Calculations on HfCo6Be6 (Immm, orthorhombic) with r2SCAN yield a magnetic moment of 0.00 μB/atom.